Computed values

Task: estimate the DFT-PBE result for an isolated sheet of Sc2Ge2Se5 (in-plane strain: -1%, biaxial).
Answer: ionization potential 5.6 eV

Q: What does DFT-PBE give for an isolated sheet of ordered W0.25Mo0.75O3 (in-plane strain: +2%, biaxial) (remark: doubtful)?
A: The ionization potential is 8.7 eV.

Q: What does DFT-PBEsol give for an isolated sheet of lead selenide?
A: The ionization potential is 4.4 eV.

Q: What does revPBE give for an isolated sheet of GeBi2Te4 (in-plane strain: +1.5%, biaxial) (remark: doubtful)?
A: The ionization potential is 4.6 eV.